Simulation summary

With HSE06, we obtain for Au₂SiSb₅Se₆ in No. 8 (far configuration) (remark: doubtful: it includes the strain energy of another functional's geometry) a defect pairing energy (negative when pairing is favourable) of 0.224 eV.
With HISS, we obtain for Ru₁₀CuRh₅Pt₄ intermetallic in No. 6 (dopants on nearby sites) (remark: doubtful: it includes the strain energy of another functional's geometry) a defect pairing energy (negative when pairing is favourable) of 0.182 eV.
With PBEsol, we obtain for Ge₂Si₁₃As in No. 1 (pair arrangement: intermediate) (remark: doubtful) a defect pairing energy (negative when pairing is favourable) of -0.004 eV.
With r2SCAN+rVV10, we obtain for W4Sn2TeS7Se4 in P1 (close pair) (remark: doubtful: the reference from which the result counts may be unsound) a defect pairing energy (negative when pairing is favourable) of 0.474 eV.